{"compound": "Li4MgZn3N4", "space_group": "P-43m", "system": "(111) surface", "method": "DFT (r2SCAN)", "remark": "may be polar", "surface energy per unit area [J/m^2]": 1.13}
{"compound": "Pd₄Pt₄BiS (001)", "space_group": "I4/mmm, no. 139", "method": "DFT (r2SCAN)", "surface energy per unit area [J/m^2]": 0.07}